| compound | case | theory | remark | adsorption energy (negative if bound) [eV] |
|---|---|---|---|---|
| HfF<sub>4</sub> adsorbed on silicon (100)-(2×1) terminated with one Cl per dimer atom | adsorbed as the whole molecule, 0.85 per square nanometre | ωB97M-V//r2SCAN+rVV10 | not checked against measurements; at best metastable, as a reacted form is lower in r2SCAN+rVV10 | -0.65 |